Calculated properties

r2SCAN+D4 gives Ag4C2S3O3 in Pm, #6 a CBM effective mass of 0.83 mₑ.